Calculated properties

Formula; Space group; Theory; Density-of-states mass of the electrons [mₑ]; Density-of-states mass of the holes [mₑ]; Electrons' least distance to the next band, among the states near their edge [eV]; Electron mass in the lightest direction [mₑ]; Electron mass in the heaviest direction [mₑ]; Distance from the electrons' edge to the other spin's [eV]
In3Al5O12; Ia-3d; r²SCAN; 0.31; 20.91; 1.91; 0.31; 0.31; 0.00